formula; symmetry; functional; E_form [eV atom⁻¹]
Co3Zn2Sn; P-3m1; r2SCAN; 0.09